- aqueous-phase [Co(C5HF6O2)(H2O)4]+, octahedral, quartet, ligand bound by 2 carbonyl O; ligand, in any protonation state: hexafluoroacetylacetonate: ωB97M-V/SMD//B3LYP-D4 with no outer waters partial charge on Co from IAO population analysis 1.43 e, intrinsic atomic orbital charge on the hexafluoroacetylacetonate ligand -0.78 e, average net charge per water ligand from IAO population analysis 0.09 e, intrinsic atomic orbital (IAO) charge of the most positive hydrogen 0.435 e, atomic spin population of cobalt 2.79